Simulation summary

* the reaction SiCl4* → SiCl3* + Cl* on Si-terminated ZrSi2(021) (axes c < a < b): rev-vdW-DF2 (remark: not checked against measurements) energy change of the surface reaction, each species adsorbed on its own -1.69 eV
* non-crystalline Ga-Zn oxide of metal composition Ga:Zn = 2:1, O atom (bonded to 2 Ga and 1 Zn at 1.83 to 1.95 Å) (the lower in coupling of 2 such), defect-free, melt-quenched sample 5: r²SCAN (remark: such values missed their lab check; a learned potential made the glass) electric quadrupole coupling constant C_Q of the O-17 nucleus -4.35 MHz, quadrupole asymmetry parameter η 0.81
* hydroxylated (101) surface of α-cristobalite SiO2, 4.9 OH nm⁻², all single silanols, reaction O-H* + Sb(NMe2)3 → O-Sb(NMe2)2* + HNMe2 (first ligand exchange), surface supercell of 1.63 nm²: ωB97M-V//r2SCAN+rVV10 (remark: r2SCAN+rVV10 missed its lab check on barriers; a barrierless path may exist) E_a (relative to the adsorbed state) 0.21 eV, transition-state energy relative to the separated reactants -0.82 eV, barrier for the back reaction out of an intermediate 0.34 eV, overall kinetic barrier for reaction and desorption (largest cumulative climb between any state and a later one) 0.21 eV
* hydroxylated (-111) facet of m-HfO2 bearing 2.3 terminal and 2.3 bridging OH groups plus 2.3 adsorbed H2O per nm², F atom (bonded to 2 Hf of the surface) of reacted XeF2 (split into Xe (with no bond to the surface) and 2 × F (on Hf)), surface coverage 0.76 nm⁻²: HSE06 ΔSCF on r2SCAN+rVV10 geometries (remark: its lab check passed, but had no case like this; other products may be lower) F 1s BE (vs. E_vac of the adsorbate-free surface, one-point calibration to experiment) 689.52 eV
* a-InGaZnO4 (low density, 4.75 g/cc), O atom (of those within 4 Å) whose 1s level changes most at an O vacancy (charge +2): r2SCAN with a full core hole (remark: such values missed their lab check; a learned potential made the glass; some sites aren't minima in HSE06; some sites include a lasting rearrangement of the glass) O K-edge XAS onset energy averaged over 36 sites (at a cross section of 0.25 Mb, broadened by 1 eV, aligned to the experimental ZnO peak) 531.69 eV, photon energy at which the O K-edge absorption cross-section rises to 0.25 Mb (lowest of 36 sites, 1 eV broadening, calibrated on the experimental ZnO peak) 529.89 eV, max E_onset of the O K edge (36 sites, σ_abs = 0.25 Mb, broadening 1 eV, aligned to exp. ZnO peak) 532.42 eV, SD (1σ) of the O K-edge XANES onset energy over 36 sites 0.60 eV, ⟨E_onset⟩ of O K-edge XAS over the 3 sites bound to 2 Ga and 1 Zn (σ = 0.25 Mb, 1 eV smearing, energy scale set by the measured ZnO peak) 532.03 eV, ⟨E_onset⟩ of O K-edge XAS over the 5 sites bound to 2 In and 1 Ga (σ = 0.25 Mb, 1 eV smearing, energy scale set by the measured ZnO peak) 531.23 eV
* Ta2AlC (P63/mmc, hexagonal), F trapped at a vacancy of Al: PBEsol on rescaled r2SCAN geometries (remark: not checked against measurements) log₁₀(N_vac/N_host) for a trapped F fraction of 0.5 at T = 100 °C -15.9, log₁₀(N_vac/N_host) for a trapped F fraction of 0.5 at T = 400 °C -9.2, log₁₀(N_vac/N_host) for a trapped F fraction of 0.5 at T = 800 °C -6.1
* gas-phase reaction MoCp2 + B(OH)(OSiH3)2 → MoH(OB(OSiH3)2)Cp2, second reactant: a molecular model of boron's hydroxyl; surface modeled: silica: ωB97M-V//ωB97X-D3(BJ) (remark: not checked against measurements) enthalpy of reaction at 298 K -100.1 kJ mol⁻¹, Gibbs free energy of reaction at 100 °C and 1 bar -22.1 kJ mol⁻¹, Gibbs free energy of reaction at 200 °C and 1 bar -1.0 kJ mol⁻¹, Gibbs free energy of reaction at 300 °C and 1 bar 20.0 kJ mol⁻¹, Gibbs free energy of reaction at 400 °C and 1 bar 40.9 kJ mol⁻¹
* gaseous Cr(CO)2, name: dicarbonylchromium: binary-encounter-Bethe (BEB) theory on G0W0 levels//ωB97X-D3(BJ) (remark: not checked against measurements; spin-contaminated) electron-impact TICS at 50 eV 10.4 Å², electron-impact TICS at 70 eV 11.3 Å², electron-impact TICS at 100 eV 11.4 Å², electron-impact TICS at 200 eV 9.68 Å², electron-impact TICS at 500 eV 6.08 Å², electron-impact TICS at 1000 eV 3.80 Å²
* gaseous Nb(O)H(OiPr)2⁺, doublet, rearranged, cation of: hydridodiisopropoxooxoniobium: ωB97X-D3(BJ) closest Nb-O distance 1.805 angstrom, closest Nb-H distance 2.800 angstrom
* amorphous Ga-Zn oxide (Ga:Zn = 1:1), Zn atom (bonded to 4 O; 2.36 Å from the defect) at interstitial H (charge -1; as a hydroxyl; nearest metals Zn at 2.4 Å, Zn at 2.4 Å, Zn at 2.6 Å, Zn at 2.7 Å and Zn at 3.2 Å): r²SCAN (remark: not checked against measurements; a learned potential made the glass; metals trap two of the electrons; includes a lasting rearrangement of the glass; without the cell's charged background, about 0.2 eV higher per unit of positive charge; with the core hole its sign may differ) Zn 1s BE shift (initial state only) vs. mean Zn BE of the defect-free film 0.32 eV, change in the atom's initial-state Zn 1s binding energy on introducing the defect -0.29 eV
* Si-site N complexed with H in the vicinity of the Si(001)–HfO2 interface, 8.2 Å into the silicon from its lower (001) interface with HfO2 (interface 2): r²SCAN (remark: one site in one model; one charge is only metastable; the same calculation in HSE06 missed its lab check) E(+2/+1) − E_V, with E_V of Si -0.44 eV
* Al on Ga's site near the interface of amorphous Al2O3 on amorphous InGaZnO4, 0.3 Å into the amorphous InGaZnO4 from interface 2, at a site bonded to 5 O, Fermi level at the VBM of amorphous InGaZnO4, against fcc Al and α-Ga: r²SCAN (remark: one site in one model; not checked against measurements) defect formation energy E_f for q = +1 -3.31 eV, defect formation energy E_f for q = 0 -2.76 eV
* am-Ga2O3, Ga atom (neighbours O at 1.85, 1.87, 1.90 and 1.95 Å; nearest metal Ga at 2.85 Å; 2.15 Å from the defect) at an O vacancy (charge +2; the missing O was bonded to 3 Ga; nearest metals Ga at 2.1 Å, Ga at 2.1 Å, Ga at 2.2 Å, Ga at 3.1 Å and Ga at 3.1 Å): LAK on r2SCAN geometries (remark: such values missed their lab check; a learned potential made the glass) ⁷¹Ga NMR quadrupolar coupling parameter C_Q 24.9 MHz, quadrupole asymmetry parameter η 0.25
* O diffusion along the Σ19 (331)[1-10] symmetric tilt grain boundary in fcc Cu: RPBE (remark: the same calculation in r2SCAN missed its lab check) relative energy of substitutional O, referenced to the most stable O state there 0.39 eV, energy difference between interstitial O and the most stable state of O there 0.00 eV
* SiH4* on Si-terminated CoSi2(111) at a preadsorbed Cp coverage of 4.0 nm⁻², A = 1.49 nm²: optB88-vdW//rev-vdW-DF2 (remark: the same calculation in rev-vdW-DF2 missed its lab check on clean surfaces; the layer has a lower arrangement that the search missed) E_ads (negative if bound) -0.35 eV
* product-complex minimum on the gas-phase potential energy surface for the protolysis RhF6 + HCOOH → Rh(HCOO)F5 + HF, 2S + 1 = 4: r2SCAN-D4//ωB97X-D3(BJ) (remark: not checked against measurements) ΔH(298 K) relative to separated reactants -40.9 kJ mol⁻¹
* gaseous BaO, name: barium monoxide: G0W0@ωB97X-D3(BJ)//ωB97X-D3(BJ) (remark: not checked against measurements) binding energy of occupied level 2, counted from the highest, with levels of like energy grouped 6.2 eV, binding energy of occupied level 3, counted from the highest, with levels of like energy grouped 21.1 eV
* monoclinic zirconium dioxide, substitutional tantalum impurity at the zirconium site paired with a substitutional scandium impurity at the zirconium site, charge -1, spin 1/2, about C1 symmetry, nucleus: O with 1 Zr at 2.02 Å, 1 Ta at 2.03 Å and 1 Sc at 2.17 Å, 2.03 Å from the atom with the most spin: HSE net p-electron spin within the atom's projector augmented-wave sphere -0.001 electrons
* non-crystalline SiO2 layer over a non-crystalline InGaZnO4 underlayer, added Cl atom (bonded to 3 In at 2.57 to 2.67 Å; 1.5 Å into the amorphous InGaZnO4 from the interface) at an O vacancy with added Cl (charge +1; 1.5 Å into the amorphous InGaZnO4 from the interface) in a stack: r2SCAN ΔSCF on HSE06 geometries (remark: atoms' shifts narrowly missed their lab check; one small model of the interface) Cl 2p3/2 photoelectron binding energy E_b (from the a-InGaZnO4 valence-band top, scale anchored to one experimental line) 198.49 eV
* MgO (Fm-3m), Li on Mg's site, charge +1, spin 1, about Cs symmetry, nucleus: O with 6 Mg at 2.06 to 2.13 Å, 2.95 Å from the atom with the most spin, mean of 2 alike: HSE (remark: HSE06, which gave the structure, may spread the hole too far) net p-electron spin within the atom's projector augmented-wave sphere 0.030 electrons
* reaction Ru(dmbd)(CO)3* → Ru(CH3C(CH2)C(CH2)CH2)(CO)3* + H* on Al-terminated RuAl(100) precovered with 16.1 H per nm², 1.61 nm² cell, dmbd: 2,3-dimethylbutadiene: harmonic transition-state theory on optB88-vdW//rev-vdW-DF2 (remark: the same calculation in rev-vdW-DF2 missed its lab check on clean surfaces' barriers; may be too fast, as any rise to the separated fragments isn't counted) log10 k_f(200 °C) in s⁻¹ 5.6, log10 k_f(300 °C) in s⁻¹ 6.9, log10 k_f(400 °C) in s⁻¹ 7.7, log10 of the unblocked reaction probability per gas-surface encounter at 300 °C (no blocking by the layer) 0.0
* non-crystalline Ga-Zn oxide of metal composition Ga:Zn = 1:5, O atom (bonded to 1 Ga and 2 Zn; 3.88 Å from the defect) at interstitial H (charge +1; as a hydroxyl; nearest metals Zn at 2.3 Å, Zn at 2.3 Å, Zn at 2.5 Å, Zn at 2.6 Å and Zn at 2.6 Å): r²SCAN (remark: such values missed their lab check; a learned potential made the glass) electric quadrupole coupling constant C_Q of the O-17 nucleus 3.77 MHz, quadrupole asymmetry parameter η 0.82
* θ-aluminum oxide, substitutional silicon impurity at the aluminum site paired with a substitutional gallium impurity at the aluminum site, most stable geometry for each charge state: r²SCAN (remark: not checked against measurements) relaxation volume at charge +1, Fermi level at the top of the valence band 0.5 Å3, V_rel (q = +1, E_F = CBM) 7.7 Å3, change in formation energy per unit tensile biaxial strain in the (001) plane for charge state +1 with the Fermi level at the valence band maximum -20 meV/%, dE_f/dε (uniaxial stress ∥ [100], tensile ε > 0, q = +1, E_F = E_VBM) -13 meV/%
* reaction Al(N(CH3)2)2(acac)* → Al(N(CH3)2)2* + acac* on Al/Cu-terminated θ-CuAl2(101), acac: acetylacetonate: optB88-vdW//rev-vdW-DF2 (remark: the same calculation in rev-vdW-DF2 missed its lab check; the surface itself rearranges) forward activation barrier from the adsorbed reactant 0.79 eV, E_TS relative to the gas-phase reactant -1.47 eV
* the reaction CCCHCO* → CHCC* + CO* on Rh(100): rev-vdW-DF2 (remark: this method missed its lab check) forward activation barrier from the adsorbed reactant 0.50 eV
* tetragonal Hf0.5Zr0.5O2 (P42/nmc) with cation sites 3.12% occupied by Sr and O sites 1.56% vacant for compensation and 1.56% vacant uncompensated, zero external stress, random alloy modelled by one Zr16Hf15SrO62 SQS: HSE (remark: not checked against measurements; the tetragonal cell is distorted, and is tetragonal only on average) average high-frequency dielectric constant ε_∞ 4.70
* Si(100)-(2×1), with one H on each dimer atom, reaction Si-H* + LaCp3 → Si-La(C5H5)2* + CpH (ligand exchange on a hydrogen-ended surface), 1.18 nm² cell: transition-state theory on rev-vdW-DF2//r2SCAN+rVV10 (remark: not checked against measurements; the products lie above the transition state) log10(k/s⁻¹) from the adsorbed state at 100 °C -2.7, log10(k/s⁻¹) from the adsorbed state at 200 °C 0.2, log10(k/s⁻¹) from the adsorbed state at 300 °C 2.1, log10(k/s⁻¹) from the adsorbed state at 400 °C 3.4
* Mg-Sn co-doped h-BN-like GaN (16.7% Mg, 16.7% Sn of cation sites), constrained to be planar, zero external stress, random alloy modelled by one Ga32Mg8Sn8N48 SQS: r2SCAN+rVV10 effective coordination number (ECN) of N 3.9, d_mean(N), bond length 2.006 angstrom
* V_O defect in the interface region of SiO2 on Si(110), 4.3 Å into a-SiO2 from interface 1, 2 Si neighbors, E_F = E_VBM(Si), O2 molecule reference: HISS (remark: one site in one model; not checked against measurements) defect formation energy E_f for q = +2 8.12 eV, defect formation energy E_f for q = +1 8.04 eV, defect formation energy E_f for q = 0 5.86 eV
* SiGe:O (F-43m, N_O = 7.3×10²⁰ cm⁻³, 3.12% of Ge sites), ordered alloy, periodic array of neutral dopants, at the undoped r2SCAN lattice, site symmetry mm2, no spin-orbit coupling: HSE06 on r2SCAN geometries (remark: not checked against measurements) doped-to-undoped conduction band velocity ratio at the filling level for one electron per dopant, corrected for supercell band folding 0.95, spectral weight of the unfolded conduction band at the hypothetical E_F for n = N_dopant 76 %, O contribution to the conduction band at the energy reached by filling it with one electron per dopant 1.7 %, projected weight of the undoped conduction band on the atom to be replaced, at the level one electron per dopant would reach 1.7 %
* bare TiO2 anatase (001), etch step CH2F2(g) → CH2 (on 2 O) + 2 F (each on 1 Ti), with the surface's Ti-O and Ti-O parted (CH2F2 breaking its C-F bond), cell area 1.28 nm²: rev-vdW-DF2//r2SCAN+rVV10 (remark: not checked against measurements; the surface is metastable, as it has a lower form) activation energy E_a, referenced to the adsorbed state 0.67 eV, transition-state energy relative to the separated reactants 0.18 eV, reverse activation energy 4.24 eV, overall energy barrier (largest energy rise from any state to any later state) 0.67 eV
* Mo3Si (trimolybdenum silicide) (Pm-3n, cubic), platinum diffusion via vacancies, on the Mo sublattice, in a pair with one Mo vacancy: PBEsol on r2SCAN geometries (remark: not checked against measurements; an upper bound; activation energies built on it missed their lab check) migration energy along [010] 3.05 eV, upper bound on the 3D migration barrier 3.25 eV, highest saddle-point energy for solute jumps, relative to the most stable solute–vacancy pair 1.85 eV